aqueous-phase reaction of HF with the borosilicate glass cluster model Si(OH)₃-OB(OH)₃⁻ that breaks the Si–O bond, microsolvated by 3 extra waters, 1 mol/L etchant, associative route by PBE0-D3(BJ)/SMD//B3LYP-D4 (remark: this method missed its lab check; the change with temperature is unreliable) → log₁₀(k_TST/s⁻¹) per bond (80 °C, [etchant] = 1 M) 2.5
amorphous GaZnO_x (Ga/Zn = 1/1), Ga atom (bonded to 4 O; 3.56 Å from the defect) at interstitial H (charge -1; as H on metal; nearest metals Zn at 1.7 Å, Zn at 1.9 Å, Ga at 2.4 Å, Ga at 3.2 Å and Zn at 3.3 Å) by DFT-r2SCAN (remark: not checked against measurements; a learned potential made the glass; usually not the lowest form at this charge; without the cell's charged background, about 0.2 eV higher per unit of positive charge; with the core hole its sign may differ) → ΔEB(Ga 1s, initial state) with respect to the pristine-film Ga average -0.39 eV, initial-state Ga 1s core-level shift (CLS) from the same atom's binding energy in the pristine structure -0.07 eV
gas-phase dissociative ionization e⁻ + Cu(acac)(PF3) → Cu(PF3)⁺ + acac + 2 e⁻, acac: acetylacetonato by ωB97M-V//ωB97X-D3(BJ) (remark: not checked against measurements) → 0 K thermochemical threshold energy 10.83 eV
hydroxylated anatase TiO2(001), with 4.7 terminal OH per nm², reaction O-Ti(OiPr)3* + H2O → O-Ti(OH)(OiPr)2* + iPrOH (co-reactant's ligand exchange; following O-H* + Ti(OiPr)4 → O-Ti(OiPr)3* + iPrOH; the grafted Ti is bonded to one O and one OH of the surface), 1.28 nm² cell by r2SCAN+rVV10 (remark: other bonds change too; the saddle covers only a later part of the step) → Bader charge on the reacting Ti atom in the transition state 2.30 e
α-cristobalite SiO₂(101) surface with a single-silanol density of 4.9 nm⁻², reaction O-H* + InMe3 → O-InMe2* + CH4 (first ligand exchange), cell cross-section 1.63 nm² parallel to the surface by transition-state theory on HSE06-D3(BJ)//r2SCAN+rVV10 (remark: r2SCAN+rVV10 missed its lab check on barriers) → log k (base 10, s⁻¹) referenced to the adsorbed state, T = 300 °C 6.9, log k (base 10, s⁻¹) referenced to the adsorbed state, T = 400 °C 7.6
clean Si-Co-Si trilayer-terminated CoSi₂(111), Ge atom (in Cl3Ge; bonded to 3 Cl, and to Co of the surface) of reacted GeCl4 (split into Cl3Ge (on Co and Si) and Cl (on Co and Si)), adsorbed at a surface density of 0.91 × 10¹⁴ per cm² by r2SCAN ΔSCF on r2SCAN+rVV10 geometries (remark: not checked against measurements; a 3p hole stands in for the 3d one; other products may be lower) → XPS chemical shift of Ge 3d5/2 vs. Ge bonded to 4 Cl in GeCl₄(g) (adsorbate-free surface work function added) -3.56 eV, initial-state component of the Ge 3d5/2 XPS chemical shift with respect to Ge coordinated by 4 Cl in gaseous GeCl₄, after addition of the adsorbate-free substrate's work function -0.76 eV, screening contribution to the Ge 3d5/2 binding energy shift with respect to Ge bound to 4 Cl in gaseous GeCl₄, with the work function of the adsorbate-free surface added -2.80 eV
the aqueous cleavage of the Si-O bond of SiH2(SiH3)-OH (a cluster model of silicon) by HF2⁻, 3 further explicit waters, etchant at 1 mol/L, associative path by PBE0-D3(BJ)/SMD//B3LYP-D4 (remark: this method missed its lab check; the change with temperature is unreliable) → log₁₀(k_TST/s⁻¹) per bond (80 °C, [etchant] = 1 M) 2.8
gaseous MoO(Me-amd), name: (N,N'-dimethylacetamidinato)oxomolybdenum by B2GP-PLYP-D3(BJ)//ωB97X-D3(BJ) (remark: not checked against measurements) → vertical IP 6.51 eV, adiabatic ionization energy 6.16 eV, vertical electron affinity (VEA) 0.06 eV